{"formula": "GeSi2N4", "sg": "P21/m", "case": "(010) face, film 7.4 angstroms in thickness", "xc": "HSE06@PBE", "ionisation energy [eV]": 6.73}
{"formula": "ZrHfO4", "sg": "Pmmn", "case": "(010) face, film 7.2 angstroms in thickness", "xc": "r2SCAN meta-GGA", "ionisation energy [eV]": 6.25}